At the LDA level, a neutral native barium interstitial in Ba2SrCa in P4mm (periodic cell with 32 atoms) shows a density of states within about 0.4 eV of the Fermi level of 1.208 states/eV per atom.
According to GGA-PBEsol, copper replacing cobalt in ZrCoZn4 in Pmma (doped with 12.5% copper) has a density of states within about 0.4 eV of the Fermi level of 0.507 states/eV per atom.